Simulation summary

Task: estimate the r²SCAN result for the (110) face of ordered MgS$_{0.5}$Se$_{0.5}$ (#122) (6.1 Å thick layer).
Answer: γ$_{surf}$ 0.63 J/m^2

Q: What does r²SCAN give for the (010) face of Ba$_{2}$CaUO$_{6}$ (#14) (6.1 Å thick layer)?
A: The CBM depth below vacuum is 3.12 eV.

Task: estimate the r2SCAN+SOC result for the (11$\bar{2}$0) face of GeSi$_{6}$C (#160) (3.7 Å thick layer).
Answer: ionization potential (IP) 5.16 eV

Q: What does LDA give for the (100) face of Sn$_{2}$Ge$_{3}$SeTe$_{4}$ (#44) (8.4 Å thick layer)?
A: The ionization potential (IP) is 4.58 eV.

Q: What does rMGGAC give for the (110) face of B-Ta$_{2}$O$_{5}$ (9.1 Å thick layer)?
A: The CBM depth below vacuum is 3.29 eV.
In experiments on Ta2O5 (phase not stated), the electron affinity is 3.3 eV.

Task: estimate the HSE result for Hf substituting for Y in Y2PdGa (Fm-3m) (1 in 16).
Answer: electronic density of states near the Fermi level (within about 0.4 eV) 0.451 states/eV per atom

Task: estimate the GGA-PBEsol result for a neutral Se vacancy (site 1 of 3) in CaSn4Se5 (Immm) (30-atom cell, from the pure elements).
Answer: E$_{f}$ 2.69 eV

Q: What does WC give for the (110) face of TiMo$_{2}$Al (#216) (11.0 Å thick layer)?
A: The work function Φ is 4.55 eV.